Task: estimate the LMBJ result for Ba$_2$Sb$_2$O$_5$ (P2$_1$/c).
Answer: theoretical E$_{gap}$ 2.69 eV

Q: What does HSE06 give for ScCuSe2 (P-421m) (on the lattice of ScCuS2)?
A: The theoretical minimum direct band gap is 1.543 eV.

Q: What does TM give for InAl$_3$P$_3$As (Pmm2) (+1.5% equibiaxial strain in (001))?
A: The theoretical E$_{gap}$ is 1.48 eV.

Task: estimate the r2SCAN result for VW (Pm$\bar{3}$m) ((1+1) SL).
Answer: V/N 14.4 Å^3/atom

Task: estimate the SevenNet-0 (machine-learned potential) result for Sr2CaRuS6 (I4/m).
Answer: heat of formation -1.24 eV/atom

Q: What does PBEsol+U give for TbSBr (P4/nmm)?
A: The largest single-site spin moment (m$_{max}$) is 5.982 μB.

Q: What does HSE06 give for Zr$_2$RuIn (P4/mmm) (at a pressure of 16 GPa) (remark: without LO-TO splitting)?
A: The highest optical phonon frequency at Γ is 243 cm⁻¹.

Task: estimate the r2SCAN result for TlHfS$_2$Cl (P2$_1$/m) (-3% axial strain in the [010] direction).
Answer: minimum optical phonon frequency ω$_{min}$ at the Γ point (imaginary modes negative) 26.06 cm⁻¹, orientationally averaged electronic relative permittivity ε$_r$,∞ 6.103 and orientationally averaged refractive index in the long-wavelength limit 2.470

Q: What does HSE06 give for RbNaLi2Se2 (P4mm) (on the lattice of RbNaLi2S2)?
A: The theoretical E$_{gap}$ is 3.11 eV.

Task: estimate the DD-RSH-CAM+SOC result for Ga$_4$Al$_4$TeSe$_7$ (P3m1) (-2% axial strain in the [11$\bar{2}$0] direction).
Answer: theoretical minimum direct band gap 1.843 eV

Task: estimate the LDA+U result for BaSrZnTeO6 (F-43m) (remark: doubtful).
Answer: hole effective mass (harmonic mean over directions) 1.101 m_e

Task: estimate the HSE06 result for Hf2CB (I41/amd).
Answer: theoretical E$_{gap}$ 0.00 eV

Q: What does DD-r2SCANH+SOC give for Fr$_5$HCl$_4$ (I4/m)?
A: The theoretical E$_{gap}$ is 5.41 eV.

Q: What does r2SCAN give for TaNiSi (F-43m) (remark: without LO-TO splitting)?
A: The highest optical phonon frequency at Γ is 306 cm⁻¹.

Q: What does r2SCAN give for Sr$_2$TlInBrCl$_5$ (P1) (remark: doubtful: two programs disagree under PBEsol)?
A: The hole effective mass (harmonic mean over directions) is 3.583 m_e.

Task: estimate the PBEsol result for Ba$_2$Zn$_2$GeSn (P$\bar{6}$m2) (remark: doubtful).
Answer: ρ$_{ph}$(300 K) in the ab plane 48.52 micro-ohm cm, ρ$_c$ (phonon-limited, 300 K) 186.3 micro-ohm cm, dimensionless electron–phonon coupling λ$_{el}$-ph 0.226 and conduction-electron mean free path at 300 K 8.337 nm

Q: What does PET-MAD-S 1.6 (machine-learned potential) give for TaW2MoAs4 (Pmm2)?
A: The minimum optical phonon frequency ω$_{min}$ at the Γ point (imaginary modes negative) is 80.54 cm⁻¹.

Task: estimate the PET-OMat-S (machine-learned potential) result for LaPdCuZn (R3m) (-3.6% biaxial strain in the (11-20) plane, other dimensions held) (remark: without LO-TO splitting).
Answer: highest optical phonon frequency at Γ 222 cm⁻¹

Task: estimate the MACE-MPA-0 (machine-learned potential) result for LuCdPO (R-3m).
Answer: K$_0$ 113 GPa

Task: estimate the LDA result for Li$_2$ScMnSe$_4$ (P2/m).
Answer: density of electronic states g(E) within roughly 0.4 eV on either side of the Fermi level 0.254 states/eV per atom, spin polarization P close to the Fermi level 71.06 % and largest single-site spin moment (m$_{max}$) 3.630 μB

Q: What does HSE06 give for BaRu2O6 (P-31m) (on the lattice of CaRu2O6)?
A: The theoretical E$_{gap}$ is 0.00 eV.

Task: estimate the rev-vdW-DF2 result for Ge$_3$Si$_5$ (P$\bar{4}$m2) (+3.6% equibiaxial strain in (110)).
Answer: V/N 22.4 Å^3/atom

Task: estimate the PBEsol result for MoRu$_2$Ni (P$\bar{6}$m2).
Answer: minimum optical phonon frequency ω$_{min}$ at the Γ point (imaginary modes negative) 108.1 cm⁻¹, ρ$_{ph}$(300 K) in the ab plane 22.87 micro-ohm cm, ρ$_c$ (phonon-limited, 300 K) 29.84 micro-ohm cm, dimensionless electron–phonon coupling λ$_{el}$-ph 0.727 and conduction-electron mean free path at 300 K 2.672 nm

Q: What does r2SCAN give for In2ScTi5Ag4 (I4/mmm)?
A: The density of electronic states g(E) within roughly 0.4 eV on either side of the Fermi level is 0.790 states/eV per atom, the spin polarization P close to the Fermi level is 10.75 %, the highest phonon frequency at q = 0 for the cell used in the calculation is 255.0 cm⁻¹ and the largest single-site spin moment (m$_{max}$) is 1.208 μB.

Q: What does PET-OMat-S (machine-learned potential) give for ZrTaAlC (P6$_3$mc) (remark: without LO-TO splitting)?
A: The highest optical phonon frequency at Γ is 631 cm⁻¹.

Q: What does r2SCAN give for Ta$_2$PtPd (Cmmm)?
A: The minimum optical phonon frequency ω$_{min}$ at the Γ point (imaginary modes negative) is 61.46 cm⁻¹.

Task: estimate the PET-OMAD-S (machine-learned potential) result for Ag$_4$Al (I4/m).
Answer: second-order elastic constant C$_{44}$ 60.06 GPa, highest phonon frequency at q = 0 for the cell used in the calculation 245.4 cm⁻¹, ν$_{VRH}$ 0.410, longitudinal sound speed in the polycrystalline material 3.853 km/s, transverse wave speed c$_T$ in a polycrystalline solid 1.504 km/s and elastic-constant Debye temperature T$_D$ 200.4 K

Q: What does r2SCAN give for AgHBrI (Pm) (remark: without LO-TO splitting)?
A: The highest optical phonon frequency at Γ is 2250 cm⁻¹.

Task: estimate the MACE-MPA-0 (machine-learned potential) result for Ca$_4$AsS$_2$Cl (I4/mmm).
Answer: K$_0$ 51 GPa

Q: What does r2SCAN give for Mg$_4$ZnO$_5$ (Immm) (-3% equibiaxial strain in (010))?
A: The κ$_l$,avg (300 K) is 24.44 W/m-K and the lattice thermal conductivity (κ$_{xx}$ + κ$_{yy}$ + κ$_{zz}$)/3 at 300 K with one isotope per element is 25.54 W/m-K.

Task: estimate the PBEsol result for Sn$_2$SiGe$_2$ (Imm2).
Answer: density of electronic states g(E) within roughly 0.4 eV on either side of the Fermi level 0.111 states/eV per atom, Voigt–Reuss–Hill shear modulus 32.70 GPa, aggregate Young's modulus Y (VRH) 82.48 GPa, highest phonon frequency at q = 0 for the cell used in the calculation 349.6 cm⁻¹, mixing energy relative to Sn$_2$Si$_3$ and Sn$_2$Ge$_3$ in the Imm2 structure 2.556 meV per atom and ν$_{VRH}$ 0.261

Task: estimate the r2SCAN result for NaAgCdSiTe$_4$ (I$\bar{4}$).
Answer: heat of formation -0.43 eV/atom